Simulation summary

monoclinic Mg₅In₂ (C2/m), +3% biaxial strain in the (100) plane, other dimensions held
functional: DFT (PBE)
calculated E_gap: 0.00 eV

MgCdAlGa3Se8 (R3m)
functional: HSE06@PBE
calculated E_gap: 1.39 eV

monoclinic B₆AlSb₇ (Cm), -2.4% uniaxial strain along [100]
functional: DFT (PBE)
remark: doubtful: the gap is so narrow that the bands may be crossed or inverted
calculated E_gap: 0.13 eV

orthorhombic AlB₂N₃ (Imm2)
functional: DFT (PBE)
calculated E_gap: 3.07 eV

hexagonal CsVI₃ (P6₃/mmc), spins alternating (10-10) planes
functional: DFT (PBEsol)
calculated E_gap: 0.43 eV

monoclinic ordered Ga₀.₈₇₅Al₀.₁₂₅N (Cm), -1.5% uniaxial strain along [010], other dimensions held
functional: HSE06@PBE
calculated E_gap: 3.27 eV

trigonal Al₄TeSeS₂ (P3m1)
functional: GW (G0W0 from PBE)
calculated E_gap: 1.42 eV

tetragonal TlGaSe₂ (I4/mcm)
functional: HSE06@PBE
calculated E_gap: 0.96 eV
experiment: TlGaSe2 (C2/c): band gap = 1.93 eV

monoclinic SnSi₂ (C2/m), +2% uniaxial strain along [001], other dimensions held
functional: DFT (PBE)
calculated E_gap: 0.00 eV

AlN, on the lattice of GaN
functional: hybrid DFT (HSE06)
calculated E_gap: 4.85 eV
experiment: unstrained AlN (hexagonal, P63mc): band gap = 6.28 eV (0 K)

tetragonal CdTeMoO₆ (P4̄2₁m), +2.4% biaxial strain in the (001) plane
functional: HSE06@PBE
calculated E_gap: 4.60 eV
experiment: unstrained CdTeMoO6 (tetragonal, P-421m): band gap = 3.59 eV

monoclinic Cd₃SeTe₂ (Cm), +1% uniaxial strain along [001]
functional: PBE0@PBE
calculated E_gap: 1.94 eV